- monoclinic HfTiSnPtSe8 (P2/m, no. 10): r2SCAN+D3(BJ) (remark: doubtful: the cell and its end members may not have kept one structure) energy of mixing from Hf2SnPtSe8 and Ti2SnPtSe8 in the P2/m structure 0.815 meV/atom